DFT results

PBE run on (112̄0)-oriented delafossite LaCuO₂ surface, 5.8 Å thick layer finished: surface energy = 0.7 J/m²
MACE-MPA-0 (machine-learned potential) run on tetragonal Hf₅CN₄ (I4/m, No. 87) finished: bulk modulus = 292 GPa
PBEsol run on trigonal CdZnO₂ (cadmium zinc oxide) (P3m1, No. 156), (112̄0) facet, 10.1 Å thick layer finished: surface energy = 0.7 J/m²
PBE run on monoclinic TaNb₂AsP₂ (Cm, No. 8), S substitutional on P (S_P) (site 3 of 4), substitution level 1/12 finished: theoretical gap between filled and empty levels = 0.000 eV
r2SCAN run on (112̄0)-oriented wurtzite CdTe surface (P6₃mc, No. 186), 11.7 Å thick layer finished: ionization potential = 5.6 eV [experiment: CdTe (F-43m): ionisation energy = 5.7 eV]
PBEsol run on hexagonal RuIr intermetallic (P6̄m2, No. 187), (112̄0) facet, 8.1 Å thick layer finished: work function = 4.9 eV
MACE-MPA-0+D3(BJ) (machine-learned potential) run on orthorhombic CdMg₃O₄ (cadmium magnesium oxide) (Amm2, No. 38) finished: elastic Debye temperature = 388.5 K
LDA run on Pd11AuAl18 (P31m) finished: density of states within about 0.4 eV of the Fermi level = 0.231 states/eV per atom